DFT results

freestanding HfO2 membrane with (001) faces and 6 cation layers, derived from the tetragonal P42/nmc polymorph, indexed on a 3.6 × 3.6 × 5.2 Å cell, with 2 HCl taken up on each face per 25 Å² cell | LDA on r²SCAN+rVV10 geometries (remark: not checked against measurements) | specific surface energy (mean of both faces, relative to the crystal and free HCl at 0 K): -0.48 J/m² | excess energy over the bulk monoclinic (P21/c) polymorph and free HCl molecules at 0 K: -11.9 meV per cation | energy of the parent bulk crystal relative to the bulk monoclinic (P21/c) phase: 114.6 meV per cation | integral adsorption energy per HCl, starting from the uncovered film (negative for exothermic uptake): -1.766 eV
free-standing (001) slab of monoclinic (P21/c) ZrO2 with 6 cation layers, with 2 × (O replaced by 2 F) on each face per 27 Å² cell | r²SCAN on r²SCAN+rVV10 geometries (remark: not checked against measurements) | specific surface energy (mean of both faces, relative to the crystal and free HF and H2O at 0 K): -1.10 J/m² | E − E_ref (ref.: bulk monoclinic P21/c with isolated HF and H2O at 0 K): -306.6 meV per cation | reaction energy relative to the bare film per O replaced by 2 F, consuming HF and releasing H2O (negative if favorable): -2.243 eV | absolute vacuum-level difference between the two surfaces: 0.00 eV
free-standing (111) slab of monoclinic (P21/c) Hf0.5Zr0.5O2 with 3 cation layers, Hf and Zr in alternate planes, in-plane lattice relaxed, with areas as cut, bare | PBEsol on r²SCAN+rVV10 geometries (remark: not checked against measurements) | specific surface energy (mean of both faces): 1.22 J/m² | relative energy ΔE referenced to monoclinic P21/c bulk: 623.2 meV per cation | absolute vacuum-level difference between the two surfaces: 0.00 eV